Relaxed structures from a DFT study of W on Zn's site in MgZnSe2 (P-4m2)

They can include metastable forms and reference structures, such as a clean host or a free molecule. Learned potentials proposed many of the starting structures, and made any amorphous part.

A periodic cell (Mg12Se24WZn11, charge +4), relaxed in r2SCAN+rVV10 with forces of up to 0.50 eV/Å left:
48
Lattice="-4.0806 -8.1612 -5.8158 4.0806 -8.1612 5.8158 -8.1612 4.0806 5.8158" pbc="T T T"
W -2.05 -6.129 -2.894
Zn -6.38 -6.115 -2.71
Se -6.113 -8.192 -1.553
Se -2.041 -8.072 -1.641
Se -2.065 -4.185 -1.619
Se -2.053 -12.261 -1.51
Se -6.095 -4.038 -1.526
Mg -8.176 -4.169 -0.097
Mg -8.153 -8.163 -0.007
Mg -4.209 -8.143 0.088
Mg -4.213 -4.123 0.136
Se -4.058 -10.199 1.5
Se -0.036 -10.219 1.543
Se -8.13 -6.097 1.518
Se -4.074 -2.037 1.521
Se -0.037 -2.041 1.527
Se 0.108 -14.291 1.617
Se -4.041 -6.144 1.573
Se -0.023 -6.13 1.58
Se -8.281 -2.013 1.639
Zn -10.192 -6.401 2.699
Zn -6.132 -10.193 2.805
Zn -2.091 -10.151 2.912
Zn -6.094 -6.148 2.904
Zn -2.07 -2.106 2.933
Zn -2.031 -6.134 2.985
Zn -5.851 -2.043 3.138
Se -6.09 -12.198 4.228
Se -6.115 -8.196 4.24
Se -2.028 -8.185 4.325
Se 2.039 -8.129 4.325
Se -6.15 -4.119 4.289
Se -2.063 -4.093 4.305
Se -6.133 0.047 4.279
Mg -8.128 -8.03 5.696
Mg -4.102 -8.012 5.704
Mg -8.1 3.938 5.688
Mg -0.008 -8.155 5.836
Mg -4.084 -4.074 5.822
Mg -0.032 -4.058 5.804
Mg -8.065 -4.056 5.918
Mg -8.052 -0.047 5.909
Se 0.018 -6.102 7.316
Se -4.109 -2.03 7.318
Se -4.064 -6.126 7.365
Zn -6.123 -5.832 8.541
Zn -1.995 -6.083 8.698
Zn -6.1 -2.037 8.711

A periodic cell (Mg12Se24WZn11, charge +2, atomic moments summing to 1.7 μB), relaxed in r2SCAN+rVV10 with forces of up to 0.12 eV/Å left:
48
Lattice="-4.0806 -8.1612 -5.8158 4.0806 -8.1612 5.8158 -8.1612 4.0806 5.8158" pbc="T T T"
W -2.048 -6.119 -2.904
Zn -6.234 -6.118 -2.807
Se -2.053 -8.154 -1.587
Se -2.052 -4.086 -1.578
Se -2.045 -12.248 -1.518
Se -6.122 -8.18 -1.53
Se -6.114 -4.05 -1.518
Mg -4.147 -8.151 0.046
Mg -8.177 -4.128 -0.039
Mg -4.141 -4.105 0.059
Se -4.069 -10.2 1.512
Se -0.024 -10.206 1.523
Se -8.139 -6.116 1.519
Se -4.062 -6.131 1.546
Se -0.011 -6.128 1.548
Se -4.085 -2.041 1.518
Se -0.035 -2.039 1.518
Se 0.012 -14.279 1.567
Se -8.182 -2.031 1.583
Zn -10.202 -6.242 2.796
Zn -6.123 -10.198 2.865
Zn -2.064 -10.172 2.909
Zn -6.105 -6.137 2.909
Zn -2.037 -6.124 2.944
Zn -2.062 -2.068 2.923
Zn -6.009 -2.043 3.02
Se -6.108 -12.223 4.265
Se -6.114 -8.178 4.27
Se -2.037 -8.169 4.311
Se 2.036 -8.15 4.306
Se -6.129 -4.105 4.296
Se -2.049 -4.085 4.298
Se -6.124 0.024 4.293
Mg -0.006 -8.156 5.827
Mg -8.14 -8.099 5.756
Mg -4.095 -8.094 5.772
Mg -4.078 -4.073 5.819
Mg -0.014 -4.066 5.809
Mg -4.08 -0.009 5.82
Mg -8.133 4.02 5.756
Mg -8.114 -4.064 5.855
Mg -8.109 -0.025 5.858
Se -4.055 -6.118 7.345
Se 0.016 -6.108 7.326
Se -4.088 -2.04 7.335
Zn -6.114 -5.996 8.624
Zn -2.011 -6.106 8.717
Zn -6.109 -2.039 8.713

A periodic cell (Mg12Se24WZn11, atomic moments summing to 1.6 μB), relaxed in r2SCAN+rVV10 with forces of up to 0.22 eV/Å left:
48
Lattice="-4.0806 -8.1612 -5.8158 4.0806 -8.1612 5.8158 -8.1612 4.0806 5.8158" pbc="T T T"
Zn -2.024 -10.167 -2.871
Zn -6.117 -6.129 -2.938
W -2.081 -6.109 -2.9
Se -2.045 -12.236 -1.532
Se -6.121 -8.153 -1.524
Se -6.096 -4.091 -1.541
Se -2.024 -8.143 -1.432
Se -2.019 -4.075 -1.429
Mg -8.162 -4.098 -0.061
Mg -4.113 -8.149 0.043
Mg -4.105 -4.087 0.047
Mg 0.035 -8.154 0.073
Mg 0.039 -4.071 0.078
Se -0.022 -14.293 1.419
Se -4.071 -10.213 1.521
Se 0.013 -10.231 1.534
Se -8.172 -6.1 1.512
Se -8.176 -2.045 1.468
Se -4.082 -2.032 1.536
Se -4.086 -6.118 1.561
Se 0.006 -6.115 1.573
Se 0.013 -2.006 1.555
Zn -6.121 -10.206 2.878
Zn -2.032 -10.207 2.901
Zn 2.045 -10.22 2.934
Zn -6.146 -6.096 2.905
Zn -2.038 -6.12 2.933
Zn -6.137 -2.028 2.896
Zn -2.04 -2.036 2.91
Se -6.117 -12.254 4.24
Se -6.121 -8.159 4.247
Se -2.029 -8.175 4.286
Se 2.035 -8.163 4.281
Se -6.144 -4.067 4.293
Se -2.049 -4.074 4.296
Se -6.141 0.004 4.294
Mg 0.006 -8.168 5.813
Mg -8.15 -8.134 5.76
Mg -4.091 -8.147 5.768
Mg -4.096 -4.086 5.813
Mg -0.001 -4.087 5.808
Mg -4.09 0.012 5.808
Se -4.092 -6.137 7.328
Se -0.004 -6.128 7.328
Se -4.084 -2.037 7.326
Zn -2.048 -6.144 8.696
Zn -6.099 -2.037 8.741
Mg -4.066 -4.124 11.57

A periodic cell (Mg12Se24WZn11, charge -2, atomic moments summing to 3.2 μB), relaxed in r2SCAN+rVV10 with forces of up to 0.19 eV/Å left:
48
Lattice="-4.0806 -8.1612 -5.8158 4.0806 -8.1612 5.8158 -8.1612 4.0806 5.8158" pbc="T T T"
Zn -6.456 -6.016 -2.67
Se -2.013 -8.104 -1.624
Se -2.107 -4.154 -1.621
Se -1.909 -12.261 -1.469
Se -6.16 -8.176 -1.465
Se -6.398 -3.999 -1.316
Mg -4.02 -8.136 -0.072
Mg -4.141 -4.068 -0.09
Mg -3.987 -12.277 -0.003
Mg -0.024 -8.171 -0.027
Mg -0.103 -4.082 -0.044
Mg -8.183 -8.115 0.061
Mg -11.801 -3.892 0.269
Mg -8.715 -3.872 0.268
Se -4.047 -10.189 1.462
Se -8.141 -6.071 1.525
Se -4.033 -6.101 1.482
Se 0.05 -6.127 1.53
Se -3.953 -2.064 1.524
Se 0.063 -2.066 1.524
Se -0.533 -14.214 1.621
Se -0.028 -10.183 1.562
Se -7.759 -1.936 1.579
W -10.266 -2.14 2.164
Zn -6.117 -10.239 2.812
Zn -6.086 -6.108 2.84
Zn -2 -6.137 2.892
Zn -1.937 -2.026 2.903
Zn -2.072 -10.254 2.965
Zn 2.002 -10.172 3.01
Zn -10.156 -6.15 2.952
Zn 2.078 -6.165 2.996
Zn -5.878 -2.025 3.043
Se -6.172 -12.326 4.042
Se -6.1 -8.178 4.176
Se -2.02 -8.154 4.297
Se -6.071 -4.121 4.318
Se -1.974 -4.09 4.296
Se -6.122 0.04 4.35
Se 2.213 -8.164 4.404
Mg -4.143 -8.239 5.802
Mg 0.084 -8.192 5.786
Mg -4.026 -4.111 5.819
Mg -7.953 -8.25 5.963
Se -4.215 -6.167 7.27
Se -0.118 -6.17 7.306
Se -4.113 -2.048 7.299
Zn -2.179 -6.213 8.59

A periodic cell (Mg12Se24WZn11, charge -4, atomic moments summing to 1.8 μB), relaxed in r2SCAN+rVV10 with forces of up to 0.22 eV/Å left:
48
Lattice="-4.0806 -8.1612 -5.8158 4.0806 -8.1612 5.8158 -8.1612 4.0806 5.8158" pbc="T T T"
Se -3.95 -6.15 -4.097
Zn -6.089 -6.142 -2.926
W -1.975 -6.109 -2.112
Se -1.975 -3.568 -1.781
Se -2.061 -8.674 -1.696
Se -6.046 -8.237 -1.607
Se -6.029 -4.081 -1.549
Se -1.905 -12.262 -1.387
Mg -3.833 -7.461 -0.39
Mg -3.733 -4.459 -0.197
Mg -0.235 -4.497 -0.194
Mg -0.338 -7.702 -0.131
Mg -8.053 -4.104 -0.032
Mg -4.008 -12.152 0.074
Mg -12.063 -4.106 0.135
Mg 0.091 -12.224 0.234
Se 0.05 -2.288 1.333
Se -0.079 -9.945 1.408
Se -8.033 -6.228 1.409
Se -3.998 -2.304 1.415
Se -8.452 -2.097 1.382
Se -4.035 -10.03 1.475
Se -4.103 -6.14 1.813
Se 0.108 -6.093 1.83
Zn -10.153 -6.44 2.645
Zn -2 -2.093 2.704
Zn -6.006 -10.195 2.882
Zn -2.038 -10.182 2.899
Zn -6.161 -6.122 3.063
Zn -2.009 -6.117 3.065
Zn 2.163 -6.099 3.086
Zn -7.499 -2.069 3.65
Se -6.045 -12.271 4.247
Se -6.111 -0.015 4.245
Se -1.949 -4.004 4.346
Se -6.145 -8.207 4.369
Se -1.96 -8.198 4.407
Se 2.2 -8.11 4.406
Se -6.216 -4.108 4.408
Mg -4.078 -3.976 5.708
Mg -4.025 -0.084 5.67
Mg -4.057 -8.198 5.848
Mg 0.118 -8.355 5.914
Se -4.006 -6.025 7.197
Se 0.02 -6.148 7.296
Se -4.039 -2.021 7.361
Zn -6.142 -5.75 8.449
Zn -2.038 -6.166 8.701

A periodic cell (Mg12Se24WZn11, charge -3, atomic moments summing to 2.5 μB), relaxed in r2SCAN+rVV10 with forces of up to 0.21 eV/Å left:
48
Lattice="-4.0806 -8.1612 -5.8158 4.0806 -8.1612 5.8158 -8.1612 4.0806 5.8158" pbc="T T T"
Se -3.987 -6.157 -4.128
Zn -6.106 -6.144 -2.906
W -2.025 -6.132 -2.152
Se -2.015 -3.617 -1.661
Se -2.05 -8.661 -1.62
Se -6.047 -8.224 -1.592
Se -6.047 -4.078 -1.55
Se -1.928 -12.303 -1.438
Mg -3.878 -7.576 -0.279
Mg -0.179 -7.891 -0.118
Mg -3.847 -4.386 -0.107
Mg -8.069 -4.095 -0.027
Mg -3.997 -12.135 0.062
Mg -12.084 -4.085 0.079
Mg 0.071 -12.255 0.18
Se -0.022 -10.03 1.445
Se -8.046 -6.217 1.41
Se 0.079 -2.21 1.37
Se -8.451 -2.089 1.403
Se -4.03 -10.005 1.463
Se -4.024 -2.248 1.469
Se 0.027 -6.091 1.704
Se -4.1 -6.122 1.818
Zn -10.127 -6.42 2.687
Zn -1.999 -2.079 2.719
Zn -6.021 -10.18 2.862
Zn -2.028 -10.178 2.892
Zn -6.18 -6.143 3.047
Zn -2.009 -6.108 3.078
Zn -7.516 -2.07 3.672
Se -6.044 -12.253 4.229
Se -6.087 -0.015 4.199
Se -6.166 -4.096 4.348
Se -1.937 -4.003 4.342
Se -6.137 -8.207 4.358
Se -1.947 -8.195 4.389
Se 2.167 -8.1 4.365
Mg -8.251 -0.242 5.626
Mg -4.062 -3.993 5.716
Mg -4.032 -0.077 5.673
Mg -4.041 -8.201 5.837
Mg 0.117 -8.337 5.915
Se -4.008 -6.046 7.212
Se 0.039 -6.127 7.287
Se -4.053 -2.023 7.339
Zn -6.089 -5.819 8.512
Zn -2.013 -6.14 8.68
Zn -6.063 -2.04 8.802

A periodic cell (Mg12Se24WZn11, charge -1, atomic moments summing to 3.7 μB), relaxed in r2SCAN+rVV10 with forces of up to 0.16 eV/Å left:
48
Lattice="-4.0806 -8.1612 -5.8158 4.0806 -8.1612 5.8158 -8.1612 4.0806 5.8158" pbc="T T T"
Zn -6.368 -6.11 -2.78
Se -2.027 -8.099 -1.616
Se -2.071 -4.125 -1.618
Se -1.975 -12.248 -1.484
Se -6.143 -8.19 -1.48
Se -6.232 -4.061 -1.455
Mg -4.027 -8.145 -0.051
Mg -4.085 -4.085 -0.064
Mg -4.035 -12.257 0.007
Mg -0.028 -8.156 -0.039
Mg -0.067 -4.098 -0.04
Mg -8.162 -8.154 0.059
Mg -12.18 -4.039 0.085
Mg -8.306 -4.007 0.107
Se -0.417 -14.275 1.518
Se -4.074 -10.191 1.498
Se -0.041 -10.173 1.535
Se -8.139 -6.105 1.541
Se -4.047 -6.11 1.498
Se 0.014 -6.126 1.524
Se -3.947 -2.061 1.514
Se 0.068 -2.071 1.521
Se -7.762 -2.011 1.524
W -10.211 -2.031 2.292
Zn -6.115 -10.199 2.877
Zn -2.068 -10.206 2.939
Zn -6.082 -6.103 2.875
Zn -2.019 -6.139 2.908
Zn -1.941 -2.042 2.91
Zn 1.985 -10.183 2.952
Zn -10.161 -6.126 2.964
Zn 2.037 -6.123 2.952
Zn -5.875 -2.039 3.019
Se -6.114 -8.152 4.238
Se -6.153 -12.234 4.254
Se -2.079 -8.152 4.311
Se 2.058 -8.155 4.334
Se -6.072 -4.108 4.327
Se -2 -4.09 4.296
Se -6.106 0.02 4.344
Mg -0.013 -8.173 5.815
Mg -4.034 -4.103 5.837
Mg -8.052 -8.195 5.906
Mg -4.16 -8.197 5.871
Se -0.133 -6.136 7.341
Se -4.095 -2.057 7.35
Se -4.15 -6.127 7.352
Zn -2.138 -6.132 8.728

A periodic cell (Mg12Se24WZn11, charge +1, atomic moments summing to 0.9 μB), relaxed in r2SCAN+rVV10 with forces of up to 0.24 eV/Å left:
48
Lattice="-4.0806 -8.1612 -5.8158 4.0806 -8.1612 5.8158 -8.1612 4.0806 5.8158" pbc="T T T"
Zn -6.185 -6.116 -2.859
W -2.047 -6.122 -2.919
Se -2.046 -8.185 -1.566
Se -2.047 -4.053 -1.558
Se -2.042 -12.248 -1.531
Se -6.118 -8.169 -1.528
Se -6.114 -4.06 -1.522
Mg -4.116 -8.153 0.024
Mg -8.162 -4.105 -0.026
Mg -4.114 -4.09 0.036
Se -0.026 -14.275 1.53
Se -4.068 -10.199 1.511
Se -0.022 -10.198 1.506
Se -8.135 -6.121 1.512
Se -4.062 -6.125 1.535
Se -0.005 -6.123 1.531
Se -4.057 -2.038 1.519
Se -0.01 -2.035 1.509
Se -8.135 -2.031 1.553
Zn -10.189 -6.192 2.839
Zn -6.112 -10.199 2.881
Zn -2.051 -10.187 2.902
Zn -6.106 -6.127 2.906
Zn -2.03 -6.123 2.929
Zn -2.03 -2.05 2.914
Zn -6.041 -2.044 2.956
Se -6.108 -12.229 4.275
Se -6.105 -8.17 4.278
Se -2.028 -8.168 4.295
Se 2.035 -8.147 4.291
Se -6.11 -4.094 4.295
Se -2.034 -4.08 4.286
Se -6.114 0.008 4.295
Mg 0.002 -8.154 5.823
Mg -8.148 -8.12 5.766
Mg -4.074 -8.118 5.788
Mg -8.13 -4.067 5.83
Mg -4.064 -4.076 5.818
Mg -0.001 -4.075 5.809
Mg -8.128 -0.01 5.837
Mg -4.071 -0.01 5.818
Se -4.069 -6.115 7.344
Se 0.001 -6.111 7.338
Se -4.079 -2.042 7.343
Zn -2.03 -6.118 8.723
Zn -6.131 -6.046 8.665
Zn -6.115 -2.038 8.717
Mg -4.067 -4.112 11.583

A periodic cell (Mg12Se24WZn11, charge +1, atomic moments summing to 2.5 μB), relaxed in r2SCAN+rVV10 with forces of up to 0.21 eV/Å left:
48
Lattice="-4.0806 -8.1612 -5.8158 4.0806 -8.1612 5.8158 -8.1612 4.0806 5.8158" pbc="T T T"
Zn -6.308 -6.124 -2.826
Se -2.064 -8.182 -1.564
Se -2.03 -4.056 -1.567
Se -2.05 -12.25 -1.523
Se -6.146 -8.185 -1.531
Se -6.141 -4.057 -1.523
Mg -8.149 -8.164 0.032
Mg -4.133 -8.155 0.003
Mg -8.152 -4.077 0.02
Mg -4.107 -4.113 -0.01
Mg -0.017 -0.028 -0.02
Se -4.09 -10.193 1.518
Se -0.034 -10.191 1.502
Se -8.126 -6.113 1.538
Se -4.072 -6.131 1.525
Se -0.004 -6.13 1.519
Se -4.008 -2.058 1.485
Se 0.011 -2.059 1.503
Se -0.172 -14.289 1.57
Se -8.018 -2.015 1.606
Zn -10.186 -6.202 2.842
W -10.225 -2.038 2.818
Zn -6.118 -10.198 2.911
Zn -2.064 -10.185 2.898
Zn -6.093 -6.132 2.93
Zn -2.035 -6.128 2.908
Zn -2.011 -2.065 2.906
Zn -5.931 -2.041 2.973
Se -6.115 -12.217 4.324
Se -6.11 -8.174 4.318
Se -2.042 -8.166 4.289
Se 2.021 -8.151 4.293
Se -6.089 -4.089 4.299
Se -2.035 -4.091 4.279
Se -6.082 0.012 4.296
Mg -0.016 -8.156 5.822
Mg -8.171 -8.142 5.798
Mg -4.06 -8.126 5.816
Mg -8.136 -4.064 5.794
Mg -4.054 -4.069 5.825
Mg -0.015 -4.068 5.814
Mg -8.116 -0.028 5.805
Se -0.073 -6.109 7.332
Se -4.087 -6.104 7.353
Se -4.077 -2.041 7.36
Zn -6.147 -6.032 8.652
Zn -6.121 -2.041 8.713
Zn -2.068 -6.098 8.751

A periodic cell (Mg12Se24WZn11, charge +3, atomic moments summing to 0.9 μB), relaxed in r2SCAN+rVV10:
48
Lattice="-4.0806 -8.1612 -5.8158 4.0806 -8.1612 5.8158 -8.1612 4.0806 5.8158" pbc="T T T"
W -2.055 -6.118 -2.906
Zn -6.303 -6.116 -2.746
Se -2.046 -8.144 -1.655
Se -2.062 -4.099 -1.635
Se -2.049 -12.255 -1.519
Se -6.111 -8.192 -1.529
Se -6.1 -4.035 -1.51
Mg -8.182 -4.131 -0.067
Mg -4.162 -8.14 0.067
Mg -4.162 -4.116 0.102
Se -4.057 -10.199 1.499
Se -0.036 -10.221 1.52
Se -8.128 -6.1 1.508
Se -4.074 -2.039 1.525
Se -0.04 -2.034 1.509
Se 0.019 -14.283 1.627
Se -4.049 -6.136 1.565
Se -0.022 -6.131 1.566
Se -8.196 -2.021 1.655
Zn -10.196 -6.312 2.741
Zn -6.123 -10.193 2.824
Zn -2.075 -10.161 2.909
Zn -6.101 -6.142 2.906
Zn -2.057 -2.085 2.928
Zn -2.035 -6.128 2.973
Zn -5.934 -2.041 3.085
Se -6.098 -12.205 4.241
Se -6.117 -8.19 4.249
Se -2.032 -8.179 4.325
Se 2.034 -8.14 4.31
Se -6.146 -4.118 4.3
Se -2.055 -4.087 4.306
Se -6.133 0.041 4.298
Mg -8.132 -8.083 5.722
Mg -4.107 -8.069 5.736
Mg -0.004 -8.155 5.837
Mg -4.084 -4.078 5.82
Mg -0.02 -4.066 5.807
Mg -4.075 -0.005 5.816
Mg -8.104 -4.059 5.885
Mg -8.096 -0.042 5.882
Se -4.054 -6.13 7.348
Se 0.016 -6.104 7.328
Se -4.097 -2.038 7.323
Zn -6.121 -5.93 8.579
Zn -2.007 -6.097 8.711
Zn -6.103 -2.038 8.71
Mg -4.034 -4.168 11.531

A periodic cell (Mg12Se24WZn11, atomic moments summing to 1.6 μB), relaxed in r2SCAN+rVV10 with forces of up to 0.20 eV/Å left:
48
Lattice="-4.0806 -8.1612 -5.8158 4.0806 -8.1612 5.8158 -8.1612 4.0806 5.8158" pbc="T T T"
Zn -6.159 -6.131 -2.892
Se -2.033 -4.09 -1.553
Se -2.01 -12.253 -1.515
Se -6.115 -8.168 -1.506
Se -2.045 -8.142 -1.548
Se -6.088 -4.076 -1.541
Mg -4.051 -12.244 0.007
Mg -8.142 -8.157 0.029
Mg -4.079 -8.144 0.01
Mg -12.217 -4.08 0.009
Mg -8.123 -4.111 -0.041
Mg -4.068 -4.087 0.005
Se -7.861 -2.03 1.441
Se -4.054 -10.196 1.519
Se 0.01 -10.187 1.499
Se -8.13 -6.106 1.535
Se -4.049 -6.114 1.54
Se 0.033 -6.117 1.52
Se 0.04 -2.052 1.513
Se -3.957 -2.041 1.516
Se -0.041 -14.286 1.569
W -10.011 -2.037 2.719
Zn -6.093 -10.207 2.895
Zn -2.015 -10.2 2.895
Zn 2.039 -10.181 2.909
Zn -10.179 -6.134 2.92
Zn -6.092 -6.116 2.907
Zn -1.995 -6.107 2.903
Zn -1.958 -2.041 2.929
Zn -5.923 -2.039 2.965
Se -6.104 -12.237 4.29
Se -6.095 -8.168 4.284
Se -1.986 -8.153 4.265
Se 2.065 -8.152 4.301
Se -6.081 -4.087 4.305
Se -2.005 -4.083 4.301
Se -6.087 0.007 4.307
Mg -8.128 -8.17 5.823
Mg 0.026 -8.155 5.824
Mg -4.032 -8.118 5.764
Mg -8.149 -4.06 5.794
Mg -4.044 -4.088 5.831
Mg -8.147 -0.011 5.801
Se -4.07 -6.13 7.348
Se -0.018 -6.119 7.344
Se -4.059 -2.046 7.349
Zn -2.039 -6.125 8.729
Zn -6.096 -2.043 8.731

A periodic cell (Mg12Se24WZn11), relaxed in r2SCAN+rVV10 with forces of up to 0.19 eV/Å left:
48
Lattice="-4.0806 -8.1612 -5.8158 4.0806 -8.1612 5.8158 -8.1612 4.0806 5.8158" pbc="T T T"
Zn -6.121 -6.122 -2.917
Se -2.008 -12.254 -1.526
Se -6.091 -8.164 -1.534
Se -2.008 -8.186 -1.524
Se -6.087 -4.077 -1.539
Se -2.009 -4.05 -1.523
Mg -4.049 -12.242 -0.004
Mg -8.117 -8.164 0.004
Mg -4.069 -8.17 0.005
Mg -12.21 -4.098 -0.017
Mg -8.113 -4.094 -0.01
Mg -4.068 -4.079 0.004
Se 0.007 -14.276 1.502
Se -4.053 -10.207 1.524
Se 0.024 -10.193 1.516
Se -8.11 -6.124 1.523
Se -4.038 -6.124 1.516
Se 0.039 -6.12 1.519
Se -8.086 -2.034 1.515
Se -4.026 -2.038 1.515
Se 0.036 -2.037 1.526
Zn -6.093 -10.204 2.907
Zn -2.012 -10.201 2.895
Zn -10.158 -6.152 2.9
Zn -6.072 -6.122 2.901
Zn -1.999 -6.12 2.898
W -10.165 -2.037 2.903
Zn -6.039 -2.033 2.915
Zn -1.997 -2.042 2.904
Se -6.08 -12.239 4.294
Se -6.073 -8.162 4.287
Se -1.998 -8.163 4.275
Se 2.068 -8.146 4.293
Se -6.068 -4.084 4.286
Se -2.001 -4.082 4.279
Se -6.077 0.007 4.298
Mg 0.029 -8.158 5.813
Mg -8.123 -8.135 5.794
Mg -4.029 -8.135 5.805
Mg -8.103 -4.079 5.812
Mg -4.031 -4.081 5.816
Mg -8.112 0.008 5.823
Se -4.047 -6.112 7.346
Se 0.011 -6.12 7.335
Se -4.047 -2.042 7.343
Zn -6.099 -6.084 8.717
Zn -2.016 -6.119 8.729
Zn -6.086 -2.041 8.725

A periodic cell (Mg12Se24WZn11, atomic moments summing to 3.2 μB), relaxed in r2SCAN+rVV10 with forces of up to 0.14 eV/Å left:
48
Lattice="-4.0806 -8.1612 -5.8158 4.0806 -8.1612 5.8158 -8.1612 4.0806 5.8158" pbc="T T T"
Zn -6.218 -6.097 -2.838
Se -2.066 -8.213 -1.559
Se -2.021 -4.15 -1.612
Se -2.011 -12.284 -1.511
Se -6.115 -8.166 -1.511
Se -6.144 -4.064 -1.484
Mg -4.057 -12.236 0.005
Mg -8.129 -8.141 0.035
Mg -4.088 -8.133 0.014
Mg -12.172 -4.069 0.04
Mg -4.033 -4.084 -0.047
Mg -8.199 -4.051 0.069
Se -4.052 -10.189 1.52
Se 0.013 -10.19 1.512
Se -4.044 -6.097 1.529
Se 0.035 -6.11 1.5
Se 0.059 -2.066 1.51
Se -7.836 -1.967 1.472
Se -3.952 -2.046 1.506
Se -0.125 -14.288 1.579
Se -8.107 -6.113 1.56
W -10.051 -2.241 2.59
Zn -6.091 -10.196 2.897
Zn -2.018 -10.219 2.911
Zn 2.048 -10.218 2.92
Zn -10.163 -6.186 2.897
Zn -6.073 -6.105 2.934
Zn -1.991 -6.104 2.889
Zn -1.946 -2.04 2.912
Zn -5.891 -1.984 2.982
Se -6.095 -12.223 4.283
Se -6.087 -8.165 4.313
Se 2.103 -8.179 4.296
Se -1.968 -8.149 4.258
Se -6.084 -4.054 4.302
Se -2.007 -4.077 4.292
Se -6.077 0.045 4.323
Mg -8.139 -8.167 5.833
Mg 0.057 -8.158 5.811
Mg -4 -8.085 5.764
Mg -8.152 -4.064 5.793
Mg -4.043 -4.064 5.824
Mg -8.179 0 5.767
Se -4.076 -6.101 7.339
Se -0.028 -6.118 7.336
Se -4.054 -2.03 7.348
Zn -2.047 -6.104 8.72
Zn -6.096 -2.072 8.727

A periodic cell (Mg12Se24WZn11, atomic moments summing to 3.2 μB), relaxed in r2SCAN+rVV10 with forces of up to 0.19 eV/Å left:
48
Lattice="-4.0806 -8.1612 -5.8158 4.0806 -8.1612 5.8158 -8.1612 4.0806 5.8158" pbc="T T T"
Zn -6.348 -6.05 -2.809
Se -1.972 -8.251 -1.569
Se -2.084 -4.144 -1.597
Se -2.057 -12.274 -1.538
Se -6.113 -8.143 -1.537
Se -6.201 -4.027 -1.463
Mg -4.083 -12.224 0.003
Mg -8.131 -8.169 0.017
Mg -4.048 -8.129 -0.045
Mg -4.091 -4.072 -0.028
Mg -0.046 -4.096 -0.049
Mg -8.244 -4.06 0.099
Mg -12.175 -4.036 0.069
Se -0.335 -14.194 1.473
Se -4.073 -10.165 1.502
Se -0.024 -10.17 1.538
Se -8.108 -6.147 1.546
Se -4.053 -6.112 1.509
Se 0.015 -6.111 1.523
Se 0.017 -2.059 1.496
Se -4.011 -2.034 1.509
Se -7.985 -2.031 1.594
W -10.329 -2.245 2.601
Zn -6.105 -10.195 2.898
Zn -2.063 -10.185 2.921
Zn 2.004 -10.193 2.945
Zn -10.185 -6.207 2.852
Zn -6.067 -6.133 2.925
Zn -2.023 -6.119 2.902
Zn -1.994 -2.03 2.898
Zn -5.959 -2.031 2.976
Se -6.119 -12.224 4.285
Se -6.092 -8.176 4.322
Se 2.082 -8.169 4.323
Se -2.027 -8.146 4.301
Se -6.063 -4.095 4.309
Se -2.025 -4.072 4.279
Se -6.1 0.014 4.329
Mg -4.044 -8.159 5.85
Mg -8.183 -8.073 5.774
Mg 0.025 -8.148 5.814
Mg -8.11 -4.06 5.818
Mg -4.036 -4.094 5.84
Se -0.109 -6.106 7.332
Se -4.067 -2.047 7.349
Se -4.121 -6.123 7.367
Zn -2.102 -6.121 8.748
Zn -6.105 -2.081 8.73

A periodic cell (Mg12Se24WZn11, charge -2, atomic moments summing to 3.2 μB), relaxed in r2SCAN+rVV10 with forces of up to 0.20 eV/Å left:
48
Lattice="-4.0806 -8.1612 -5.8158 4.0806 -8.1612 5.8158 -8.1612 4.0806 5.8158" pbc="T T T"
Zn -6.073 -6.116 -2.933
W -1.855 -6.168 -2.325
Se -6.061 -8.187 -1.585
Se -6.085 -4.061 -1.55
Se -2.056 -8.603 -1.548
Se -2.125 -3.743 -1.525
Se -1.918 -12.317 -1.447
Mg -4.009 -8.05 -0.087
Mg -8.133 -4.108 -0.056
Mg -4.012 -12.187 0.002
Mg -12.124 -4.086 0.1
Mg -4.068 -3.987 0.064
Se -8.085 -6.186 1.431
Se 0.058 -2.193 1.414
Se -8.326 -2.066 1.351
Se -4.047 -10.125 1.516
Se 0.016 -10.068 1.456
Se -4.015 -6.096 1.548
Se -4.124 -2.024 1.62
Se 0.122 -14.298 1.667
Se 0.073 -6.122 1.651
Zn -2.011 -2.059 2.748
Zn -10.151 -6.391 2.752
Zn -6.081 -10.194 2.889
Zn -1.983 -10.168 2.891
Zn -6.092 -6.131 2.89
Zn -1.986 -6.108 2.967
Zn -7.391 -2.063 3.666
Se -6.103 -12.249 4.24
Se -6.088 0.024 4.239
Se -6.098 -8.158 4.273
Se -1.967 -8.156 4.328
Se -6.077 -4.134 4.272
Se -1.966 -4.039 4.297
Se 2.139 -8.124 4.381
Mg -8.213 -3.882 5.674
Mg -8.223 -0.215 5.651
Mg -4.044 -0.054 5.705
Mg -4.043 -8.164 5.796
Mg -4.049 -4.051 5.756
Mg -8.046 -8.17 5.942
Mg 0.074 -8.232 5.895
Se -4.046 -6.089 7.281
Se 0.041 -6.087 7.315
Se -4.057 -2.037 7.323
Zn -6.109 -5.924 8.63
Zn -2.021 -6.129 8.689
Zn -6.047 -2.067 8.801
